Calculated properties

Within r²SCAN+DMFT on the frontier bands at 600 K, paramagnetic, Ruddlesden–Popper Sr3V2O7 is found to have a lasting local moment by DMFT on the frontier bands of 1 μB.
Within r²SCAN+DMFT on the frontier bands at 600 K, paramagnetic, monoclinic V2O3 (bands: r2scan, kelvin: 600) is found to have a lasting local moment by DMFT on the frontier bands of 1.9 μB.